First-principles data

crystal  space group  theory  result
NaLiMgTe2  Cm  r2SCAN  Debye temperature (elastic) 212.1 K
CoAgAl$_{2}$  #119  PET-OMat-S (machine-learned potential)  lowest ω$_{opt}$(Γ) (< 0 if imaginary) 141.3 cm⁻¹
Ba$_{2}$AuO$_{2}$Br  #166  HSE06  calculated widest DOS gap near the Fermi level E$_{F}$ 3.549 eV; calculated electronic gap between occupied and empty levels 3.549 eV
Ag$_{2}$ZnGeSe$_{4}$  #42  r2SCAN  V/N 24.8 Å³ per atom